Simulation summary

[Ni(OH)3(H2O)3]- (solvent: water), octahedral structure, 2S + 1 = 3 by B3LYP-D4/C-PCM with 12 explicit outer waters → mean Ni–OH bond distance 2.067 Å, average nickel–water bond length 2.168 Å, mean count of donated hydrogen bonds to outer-sphere water 7.5, average hydrogen-bond number ⟨N_HB⟩ (donor: outer waters, acceptor: solute) 6.5